First-principles data

ReRb<sub>3</sub>O<sub>4</sub> (space group Imm2) by PBEsol => theoretical density 4.811 g/cm³, average nearest-neighbor distance ⟨d<sub>NN</sub>⟩ 2.165 Å, a 6.419 Å, lattice parameter b 9.146 Å, unit-cell parameter c 5.957 Å, average distance from the Rb site to the atoms in its nearest-neighbour shell 2.758 Å
Ga<sub>2</sub>CdSiAs<sub>4</sub> (space group I-42m) by r2SCAN => theoretical density 5.140 g/cm³, average nearest-neighbor distance ⟨d<sub>NN</sub>⟩ 2.422 Å, a 5.784 Å, unit-cell parameter c 11.19 Å, average distance from the Si site to its 4 nearest neighbors 2.363 Å
Ta8Re (space group I4/mmm) by PBEsol => theoretical density 17.50 g/cm³, average nearest-neighbor distance ⟨d<sub>NN</sub>⟩ 2.789 Å, a 9.796 Å, unit-cell parameter c 3.231 Å, average distance from the Ta site to the atoms in its nearest-neighbour shell 2.938 Å
TaTiBa<sub>2</sub>O<sub>6</sub> (space group Fm-3m) by r2SCAN => theoretical density 7.470 g/cm³, average nearest-neighbor distance ⟨d<sub>NN</sub>⟩ 2.191 Å, a 8.108 Å, average distance from the Ti site to its 6 nearest neighbors 2.033 Å
GeMn<sub>2</sub>F<sub>6</sub> (space group P-31m) by HSE06 => theoretical density 3.910 g/cm³, average nearest-neighbor distance ⟨d<sub>NN</sub>⟩ 2.146 Å, a 5.535 Å, unit-cell parameter c 4.745 Å, average distance from the Ge site to its 6 nearest neighbors 2.278 Å
La8W2Te4SeS (space group C2/m) by r2SCAN => theoretical density 6.840 g/cm³, average nearest-neighbor distance ⟨d<sub>NN</sub>⟩ 2.993 Å, a 15.48 Å, lattice parameter b 8.597 Å, unit-cell parameter c 9.406 Å, conventional unit-cell parameter β 125.5 deg
AlAuSr (space group Pnma) by r2SCAN => theoretical density 7.315 g/cm³, average nearest-neighbor distance ⟨d<sub>NN</sub>⟩ 2.840 Å, a 7.637 Å, lattice parameter b 4.703 Å, unit-cell parameter c 7.876 Å, average distance from the Sr site to its 16 nearest neighbors 3.497 Å
AlCuLa (space group P-6m2) by r2SCAN => theoretical density 5.541 g/cm³, average nearest-neighbor distance ⟨d<sub>NN</sub>⟩ 2.819 Å, a 4.506 Å, unit-cell parameter c 3.910 Å, average distance from the Cu site to its 3 nearest neighbors 2.602 Å
HfSi3S8 (space group C2/m) by r2SCAN => theoretical density 3.938 g/cm³, average nearest-neighbor distance ⟨d<sub>NN</sub>⟩ 2.286 Å, a 11.65 Å, lattice parameter b 6.893 Å, unit-cell parameter c 5.453 Å, conventional unit-cell parameter β 90.22 deg
NbTaHf<sub>5</sub>C<sub>3</sub> (space group P3m1) by r2SCAN => theoretical density 12.24 g/cm³, average nearest-neighbor distance ⟨d<sub>NN</sub>⟩ 2.352 Å, a 3.211 Å, unit-cell parameter c 18.26 Å, average distance from the Nb site to its 6 nearest neighbors 3.004 Å
Au<sub>3</sub>Ni<sub>4</sub>Co (space group Cmmm) by r2SCAN => theoretical density 13.82 g/cm³, average nearest-neighbor distance ⟨d<sub>NN</sub>⟩ 2.583 Å, a 7.098 Å, lattice parameter b 7.793 Å, unit-cell parameter c 3.844 Å, average distance from the Au site to its 12 nearest neighbors 2.672 Å
Cs2BaCdAs2 (space group Pccm) by HSE06 => theoretical density 4.795 g/cm³, average nearest-neighbor distance ⟨d<sub>NN</sub>⟩ 3.163 Å
ordered Ir<sub>3</sub>In<sub>0.5</sub>Al<sub>0.5</sub> (space group P4/mmm) by r2SCAN => theoretical density 18.22 g/cm³, average nearest-neighbor distance ⟨d<sub>NN</sub>⟩ 2.707 Å, a 3.896 Å, unit-cell parameter c 7.778 Å, average distance from the Ir site to its 12 nearest neighbors 2.754 Å
Cu<sub>3</sub>K<sub>2</sub>RbP<sub>2</sub> (space group R-3m) by HSE06 => theoretical density 3.534 g/cm³, average nearest-neighbor distance ⟨d<sub>NN</sub>⟩ 2.704 Å, a 5.801 Å, unit-cell parameter c 20.13 Å, average distance from the P site to its 3 nearest neighbors 2.253 Å
Np<sub>3</sub>Se<sub>4</sub> (space group I-43d), uniaxial strain ∥ [001]: +2.4% by PBEsol => theoretical density 10.79 g/cm³, average nearest-neighbor distance ⟨d<sub>NN</sub>⟩ 2.875 Å, smallest first-neighbour distance of selenium 2.867 Å, distance from Se to its farthest first-shell neighbor 3.295 Å, mean transverse normal strain -0.506 %
AlFe<sub>2</sub>Hf (space group Fm-3m), uniaxial strain ∥ [110]: -1% by PBEsol => theoretical density 10.04 g/cm³, average nearest-neighbor distance ⟨d<sub>NN</sub>⟩ 2.562 Å, smallest first-neighbour distance of hafnium 2.565 Å, distance from Hf to its farthest first-shell neighbor 2.582 Å, mean transverse normal strain 0.273 %
MoPt2Se6 (space group C2/m) by r²SCAN+rVV10 => theoretical density 8.209 g/cm³, average nearest-neighbor distance ⟨d<sub>NN</sub>⟩ 2.527 Å, a 12.69 Å, lattice parameter b 3.694 Å, unit-cell parameter c 8.389 Å, conventional unit-cell parameter β 99.13 deg
Pt<sub>7</sub>Lu (space group Fm-3m) by r2SCAN => theoretical density 19.97 g/cm³, average nearest-neighbor distance ⟨d<sub>NN</sub>⟩ 2.829 Å, a 8.002 Å, average distance from the Lu site to its 12 nearest neighbors 2.829 Å
Al<sub>8</sub>P<sub>2</sub>As<sub>4</sub>BiSb (space group I-42m) by r2SCAN => theoretical density 3.929 g/cm³, average nearest-neighbor distance ⟨d<sub>NN</sub>⟩ 2.472 Å, a 5.769 Å, unit-cell parameter c 23.07 Å, average distance from the Al site to its 4 nearest neighbors 2.500 Å
ordered Nb<sub>0.75</sub>Ta<sub>0.25</sub>Ti (space group P4/mmm) by r2SCAN => theoretical density 7.797 g/cm³, average nearest-neighbor distance ⟨d<sub>NN</sub>⟩ 2.822 Å, a 3.288 Å, unit-cell parameter c 12.83 Å, average distance from the Ti site to its 8 nearest neighbors 2.824 Å
Ta7Nb (space group Pmmm) by r2SCAN => theoretical density 15.60 g/cm³, average nearest-neighbor distance ⟨d<sub>NN</sub>⟩ 2.851 Å, a 3.297 Å, lattice parameter b 4.687 Å, unit-cell parameter c 9.363 Å, average distance from the Nb site to its 8 nearest neighbors 2.856 Å
ordered Mn<sub>2</sub>Ga<sub>0.5</sub>In<sub>0.5</sub> (space group Cmmm) by r2SCAN => theoretical density 8.816 g/cm³, average nearest-neighbor distance ⟨d<sub>NN</sub>⟩ 2.441 Å, a 3.881 Å, unit-cell parameter c 3.878 Å, average distance from the In site to its 14 nearest neighbors 2.790 Å
Ru<sub>3</sub>WAl<sub>2</sub>Ti<sub>2</sub> (space group P4mm) by r2SCAN => theoretical density 9.222 g/cm³, average nearest-neighbor distance ⟨d<sub>NN</sub>⟩ 2.599 Å, a 3.031 Å, unit-cell parameter c 12.48 Å, average distance from the Al site to the atoms in its nearest-neighbour shell 2.762 Å
Al<sub>2</sub>CoRh<sub>2</sub>FeMn<sub>2</sub> (space group P-4m2) by PBEsol => theoretical density 8.216 g/cm³, average nearest-neighbor distance ⟨d<sub>NN</sub>⟩ 2.508 Å, a 4.108 Å, unit-cell parameter c 5.802 Å, average distance from the Rh site to its 8 nearest neighbors 2.514 Å